compound & case & functional & remark & mean length of the stretching bonds [Å] \\
\hline
low-cristobalite SiO$_{2}$(101) (single-silanol coverage: 4.9 nm⁻²) & band of the O-H stretch of weakly hydrogen-bonded OH bonded to Hf and Si (one mode per cell) at the reacting site after the step In-O-H* + HfCl4 → In-O-HfCl3* + HCl (earlier: InMe3 binds at O-H and loses Me as CH4, then H2O replaces the grafted group's Me with OH, releasing CH4 (twice)), 1.6 nm² cell & rev-vdW-DF2 & the product may have lower forms & 1.000 \\
β-Si$_{3}$N$_{4}$(0001) covered with NH$_{2}$ (6.0 nm⁻²) and NH (6.0 nm⁻²) & band of the Si-C stretch of CH3 bonded to Si (mixed with the skeletal bend at Si bonded to C and three N; symmetric Si-N stretch of NH bonded to two Si; the higher in wavenumber of 2 such; one mode per cell) at the reacting site after the step N-H* + SiMe2(NMe2)2 → N-SiMe(NMe2)2* + CH4, 1.5 nm² cell & GGA-PBEsol & the product may have lower forms & 1.873 \\